First-principles data

ωB97M-V//ωB97X-D3(BJ) run on NbF2Cl2⁺ → NbFCl2⁺ + F (gas phase) (remark: not checked against measurements) finished: dissociation energy at 0 K = 5.66 eV
HSE06+rVV10 on r2SCAN+rVV10 geometries run on lone strontium adatom on suspended monolayer 1H-MoS2 with one Mo and three of its coordinating S atoms missing, cut from the upper surface (remark: not checked against measurements; leaving the opening costs more) finished: barrier to pass through the sheet from where it lands (from above) = 1.72 eV, barrier to pass through the sheet from where it lands (from below) = 1.89 eV
optB88-vdW//rev-vdW-DF2 run on Ru(0001) with adsorbed Si(CH3)3 (remark: the same calculation in rev-vdW-DF2 missed its lab check) finished: formation energy (against CH4(g), SiH4(g) and H2(g)) = -0.42 eV
scalar-relativistic r2SCAN run on free pair of neutral technetium and tellurium atoms, lowest-energy state found, ratio of the interatomic potential to the unscreened nuclear repulsion (remark: not checked against measurements; r2SCAN's free Tc atom has a configuration that isn't the lowest in CCSD(T)) finished: screening function (1.8 Å apart) = 0.000335, screening function (2 Å apart) = -1.6e-05, screening function (2.2 Å apart) = -0.000190
r2SCAN meta-GGA run on a-InGaZnO4 model prepared by cooling at 3 K/ps, O atom (bonded to 2 In and 1 Ga; 3.45 Å from the defect) at an O vacancy (charge 0; the missing O was bonded to 3 Ga; nearest metals Ga at 1.7 Å, Ga at 1.9 Å, Ga at 2.4 Å, Ga at 2.8 Å and Zn at 3.3 Å) (remark: not checked against measurements; a learned potential made the glass; with the core hole its sign may differ) finished: initial-state O 1s binding-energy shift (relative to its element's mean in the defect-free film) = -0.63 eV, initial-state O 1s binding-energy shift (relative to the same atom without the defect) = 0.23 eV
rev-vdW-DF2 on r2SCAN+rVV10 geometries run on amorphous Si44O66 (SiOₓ, x = 1.5), reaction Si-O + H2O → Si-OH + H-O of one molecule with one Si-O bond, scission of a representative 1.64 Å bond, with 4 O around the attacked silicon and 2 Si subtending 124° at the leaving oxygen (remark: not checked against measurements; the glass is a bond-switching model) finished: energy of the molecule beside the bond before it reacts (relative to the free gas and the empty glass) = -0.58 eV
RPBE run on pseudomorphic Pt overlayer on clean TiN(100) (remark: the same calculation in r2SCAN+rVV10 missed its lab check on wetting) finished: energy per atom to add monolayer 3 from the unstrained bulk metal = 0.12 eV
ωB97M-V//ωB97X-D3(BJ) run on IrO2I⁺ → IrO2⁺ + I (gas phase) (remark: not checked against measurements; includes a large, rough spin-orbit shift) finished: dissociation energy at 0 K = 3.19 eV
harmonic transition-state theory on RPBE//rev-vdW-DF2 run on the reaction MoO(OH)Br2* → MoOBr2* + OH* on Si-terminated tetragonal MoSi2(112) (remark: the surface itself rearranges) finished: log10 of the forward rate constant in s⁻¹ (200 °C) = 12.4, log10 of the forward rate constant in s⁻¹ (300 °C) = 12.5, log10 of the forward rate constant in s⁻¹ (400 °C) = 12.5, log10 of the backward rate constant in s⁻¹ (300 °C, per site at unit coverages) = 3.8
DD-RSH-CAM run on wurtzite CdSe (space group P63mc), Y on Cd's site finished: distance from the Y atom to its nearest neighbour, Se (charge +1) = 2.70 Å, displacement of the Y atom from the lattice site (charge +1) = 0.06 Å
HSE06 hybrid DFT run on dangling bond on nitrogen bridging two silicon atoms, with hydrogen introduced, near the interface of a Si3N4 film on (001)-oriented Si, d_int = 4.2 Å (in a-Si3N4, from interface #2) (remark: one site in one model; a lower structure may be missing; not checked against measurements) finished: binding energy (positive if bound) relative to interstitial H 4.3 Å into the amorphous Si3N4 (Fermi level at the VBM of Si) = 1.73 eV, binding energy (positive if bound) relative to interstitial H 4.3 Å into the amorphous Si3N4 (Fermi level at mid-gap of Si) = 1.73 eV, binding energy (positive if bound) relative to interstitial H 4.3 Å into the amorphous Si3N4 (Fermi level at the CBM of Si) = 1.56 eV
HSE06 (partly with r2SCAN force constants) + T-matrix and Boltzmann transport run on diamond cubic Si (space group Fd-3m), Pb_Si, neutral charge state, defect density 1×10²⁰ cm⁻³ (remark: the same calculation in r2SCAN missed its lab check) finished: lattice thermal conductivity at 300 K (free paths limited by boundaries to 20 nm) = 13.8 W/(m K), lattice thermal conductivity at 300 K (free paths limited by boundaries to 100 nm) = 27.0 W/(m K), lattice thermal conductivity at 300 K (free paths limited by boundaries to 1000 nm) = 39.0 W/(m K)